{"compound": "Ca2CdPSb", "space_group": "#36", "system": "-1% [100] uniaxial strain", "method": "r²SCAN", "calculated min. direct gap [eV]": 1.101}
{"compound": "CoNi3Al4", "space_group": "#123", "method": "PET-OMat-S (machine-learned potential)", "lowest optical phonon frequency at Γ (imaginary shown as negative) [cm-1]": 133.8}
{"compound": "HgCd4S2Te3", "space_group": "R3m", "method": "r²SCAN", "remark": "doubtful: the gap is so narrow that the bands may be crossed or inverted", "calculated E_gap [eV]": 0.08}
{"compound": "CaAgAs", "space_group": "#187", "method": "PBEsol", "formation energy from the elements [eV/atom]": -0.69}
{"compound": "SrMg2Hg6", "space_group": "#71", "system": "using the SrMg2Zn6 cell parameters", "method": "HSE03", "calculated E_gap [eV]": 0.00}
{"compound": "Hf7Mo", "space_group": "#139", "method": "PET-OMat-S (machine-learned potential)", "volume [Å³ per atom]": 21.3}
{"compound": "Al7P4Sb3", "space_group": "#160", "method": "optB88-vdW", "volume [Å³ per atom]": 25.1}
{"compound": "Ti5Nb4Ir", "space_group": "#123", "method": "PET-OMAD-S (machine-learned potential)", "volume [Å³ per atom]": 16.2}
{"compound": "PtCu2", "space_group": "#164", "method": "LDA", "density of states N(E) averaged over approximately EF ± 0.2 eV [states/eV per atom]": 0.362, "average vF [10⁵ m/s]": 8.161}
{"compound": "TaNb5P6", "space_group": "Amm2", "system": "-1% biaxial strain in the (100) plane", "method": "LDA", "calculated E_gap [eV]": 0.00}
{"compound": "Ga3Al2P4Sb", "space_group": "#44", "method": "HSE06", "longest Ga–X distance (X = first-shell neighbor) [angstrom]": 2.577}
{"compound": "CaB6", "space_group": "Pm-3m", "method": "r²SCAN", "formation energy from the elements [eV/atom]": -0.48, "experiment": "formation enthalpy -28.6 kcal/mol (298 K)"}